{"formula": "In2Al2N3As", "sg": "Pm", "case": "neutral Al vacancy (site 3 of 4), 32-atom cell", "xc": "r²SCAN+D3(BJ)-ATM", "remark": "doubtful", "DOS within ~0.4 eV of E_F [states/eV per atom]": 0.177}